## NiAs-type TiTe (P63/mmc)
LDA results
ΔE_f: -0.70 eV per atom

## Ni2Ge (P63/mmc), at 3 GPa
LDA (VWN) results
electronic DOS in a window of about ±0.2 eV centered on the Fermi energy: 0.602 states/eV per atom

## W2CuPt (Pmm2, #25)
r²SCAN results
mean atomic volume: 14.7 Å3/atom

## Sc2YInO6 (R3, #146), +1.5% (0001) biaxial strain, out-of-plane dimension fixed
r²SCAN results
total energy per atom referenced to zero strain: 7.214 meV/atom
avg. in-plane stress (+ = tension): 6.365 GPa

## Ta2VN3 (R32, #155)
rev-vdW-DF2 results
ΔE_f: -1.33 eV per atom

## ScAgC2 (P4/nmm, #129), P = 4 GPa
PET-MAD-S 1.6 (machine-learned potential) results
mean atomic volume: 12.5 Å3/atom

## body-centered tetragonal ZnO, -1.5% [100] uniaxial strain
GGA-PBEsol results
lowest zone-center optical phonon frequency (negative if imaginary): 42.72 cm-1

## BaCaMg4P4 (P2/m), +2% biaxial strain in the (100) plane
r²SCAN results
hole effective mass (harmonic mean over directions): 0.385 m₀
total energy per atom referenced to zero strain: 7.249 meV/atom
avg. in-plane stress (+ = tension): 2.444 GPa